DFT results

Within r2SCAN, TlSbO₃ in P3̄1c (remark: without LO-TO splitting) is found to have a maximum zone-center phonon frequency (no LO-TO splitting) of 660 cm^-1.
BaHgIn in Imm2 was studied in r²SCAN, for the best-conducting or the mean polarisation, where its lowest plasmon energy for the most conductive or the average polarisation equals 7.57 eV.
PbCs₂As₂ in Ibam was studied in HSE06, where its calculated band gap equals 1.29 eV.
LiCuBe in Imma was studied in PBE, where its magnetic moment per atom equals 0.00 μB per atom.
Within r2SCAN, InPb in R-3m is found to have a r2SCAN resistivity of a square wire of width 8 nm at room temperature of 32.8 μΩ cm.
Within G₀W₀@r²SCAN (with r²SCAN's spin-orbit coupling added), In₂BaTe₄ in Cccm is found to have a calculated smallest direct gap from G0W0 with spin-orbit coupling of 2.12 eV and a calculated ΔEg (direct minus fundamental, SOC-corrected G0W0) of 0.35 eV.
Within r2SCAN, ThHoSbO₂ in P4/mmm is found to have an energy above the convex hull of competing phases of 25 meV/atom.
titanium tin carbide in P6̄m2 was studied in PBEsol, where its ρ(300 K) for 8 nm × 8 nm wire equals 20.2 μΩ cm.
Within r2SCAN, BePt₂Sr₂ in Immm is found to have a crystallographic density Dx of 8.56 g/cm3, an energy above the convex hull of competing phases of 83 meV/atom, an E_coh of 4.48 eV atom⁻¹ and a DOS(EF) of 0.49 per eV per atom.
ScYS in P4/nmm was studied in r2SCAN, where its crystallographic density Dx equals 3.99 g/cm3, its energy above the convex hull of competing phases equals 8 meV/atom, its E_coh equals 5.20 eV atom⁻¹ and its DOS(EF) equals 0.88 per eV per atom.
ThBiSb in P4/nmm was studied in isotropic Eliashberg theory in PBEsol, where its superconducting critical temperature Tc from the isotropic Eliashberg equations equals 0.0 K.
PdRb₂Se₂ in Immm was studied in r²SCAN+rVV10 (remark: without LO-TO splitting), where its maximum zone-center phonon frequency (no LO-TO splitting) equals 233 cm^-1.
chalcopyrite magnesium silicon arsenide was studied in r²SCAN+rVV10, where its crystallographic density Dx equals 3.62 g/cm3, its energy above the convex hull of competing phases equals -21 meV/atom and its E_coh equals 3.60 eV atom⁻¹.
VTa₄C₅ in I4/m was studied in r2SCAN, where its calculated band gap equals 0.00 eV.
Within the Bethe-Salpeter equation (on r²SCAN's bands), TiP₂O₆F₂ in P3̄m1 is found to have a total oscillator strength density of the lowest-lying bright exciton of 0.44 per nm³, a ΔEST of 33.3 meV, a f_osc (first bright exciton, optimal polarization) of 0.7 per nm³, a lowest singlet exciton binding energy from the Bethe–Salpeter equation of 1.341 eV and a splitting between the lowest singlet and the lowest bright exciton of 556 meV.
Within r2SCAN, Ni₂PrNaO₆ in R32 is found to have a crystallographic density Dx of 6.11 g/cm3 and an energy above the convex hull of competing phases of 155 meV/atom.
Al₅NaGe in P4/nmm was studied in r²SCAN+rVV10, where its magnetic moment per atom equals 0.00 μB per atom.
Sr₂As in I4/mmm was studied in PBEsol, where its electron-phonon resistivity at 300 K equals 80.7 μΩ cm.
Li3NbO4 in I-43m was studied in r²SCAN+rVV10, where its heat of formation equals -2.66 eV atom⁻¹.
Within r²SCAN+rVV10, TlPSe₂S in Immm is found to have a magnetic moment per atom of 0.00 μB per atom.
Within r2SCAN, CeBa₂Cs₂O₅ in C2 is found to have a heat of formation of -2.58 eV atom⁻¹.
Ga₃In₄Se₃ in P3̄ was studied in r²SCAN+rVV10, where its heat of formation equals -0.37 eV atom⁻¹.
Au₂LaLiP₂ in P3̄m1 was studied in r2SCAN, where its V/N equals 19.2 Å³ per atom.
BaZn2P2 in Pnma was studied in r²SCAN+rVV10, where its calculated band gap equals 0.55 eV.